{"formula": "Sn5S6(0 1 0) slab", "sg": "No. 12", "case": "11.2 Å thick film", "xc": "BEEF-vdW", "electron affinity [eV]": 4.54}
{"formula": "Cd2OS(0 1 0) slab", "sg": "No. 8", "case": "7.7 Å thick film", "xc": "LDA", "electron affinity [eV]": 4.93}
{"formula": "Ti3VO8(0 1 0) slab", "sg": "No. 71", "case": "9.7 Å thick film", "xc": "r²SCAN", "electron affinity [eV]": 6.17}
{"formula": "Mg2CdZnO4(11-20) slab", "sg": "No. 156", "case": "5.0 Å thick film", "xc": "LDA", "electron affinity [eV]": 4.21}
{"formula": "NaAuSe2(1 0 0) slab", "sg": "No. 14", "case": "13.6 Å thick film", "xc": "PBEsol", "electron affinity [eV]": 4.26}
{"formula": "K2TeBr4I2(0 0 1) slab", "sg": "No. 12", "case": "12.9 Å thick film", "xc": "HISS", "electron affinity [eV]": 3.71}
{"formula": "Be2SnGeP4", "sg": "I-4", "case": "(100) surface, 10.5 Å film", "xc": "r²SCAN", "remark": "doubtful: the cells may differ in a second way, such as a distortion that only some of them made, so their differences needn't come from the stated change", "electron affinity [eV]": 4.19}
{"formula": "sanguite (potassium copper trichloride)", "case": "(0 1 0) face, 13.7 Å thick film", "xc": "vdW-DF2", "remark": "not the ground state", "electron affinity [eV]": 5.38}